Simulation summary

O vacancy near the SiO2/Si(001) interface (model 3), 0.1 Å into the amorphous SiO2 from interface 1, total charge 0, reaction: Si-Si + NH3 → Si-NH2 + H-Si / RPBE (remark: one path at one site in one model; the bonds that change differ from those named; not checked against measurements) / forward barrier 1.90 eV / reverse barrier 1.93 eV / reaction energy (final less initial state) -0.03 eV
Si dangling bond backed by C_2O in the interface region of SiO2 on the 3C-SiC(001) substrate, 0.8 Å into the 3C-SiC from interface 2, total charge 0, reaction: Si• + H2 → Si-H + H / HSE06 hybrid DFT (remark: one path at one site in one model; this method missed its lab check) / forward barrier 1.28 eV / reverse barrier 0.14 eV / reaction energy (final less initial state) 1.14 eV